First-principles data

Mo (space group Im-3m), brittle cleavage along a (100) sheet of Ir solutes occupying Mo lattice sites, Γ_Ir = 2.52 nm⁻² (1 per 4 primitive 2D cells), cell charge q = 0, cleaved between atomic planes spaced by 1.58 Å
functional: r2SCAN meta-GGA
remark: r2SCAN probably overstates the clean faces' magnetism
cohesive stress at a rigid separation of 0.25 Å: 27.0 GPa
cohesive stress at a rigid separation of 0.45 Å: 36.4 GPa
cohesive stress at a rigid separation of 0.65 Å: 39.7 GPa
cohesive stress at a rigid separation of 0.9 Å: 37.6 GPa
cohesive stress at a rigid separation of 1.4 Å: 27.3 GPa
cohesive stress at a rigid separation of 2.2 Å: 12.2 GPa